crystal & symmetry & theory & minimum optical phonon frequency ω$_{min}$ at the Γ point (imaginary modes negative) [cm-1] \\
\hline
tetragonal SrPbTiSnO$_{6}$ & P4mm & SevenNet-l3i5+D3(BJ) (machine-learned potential) & -107.1 \\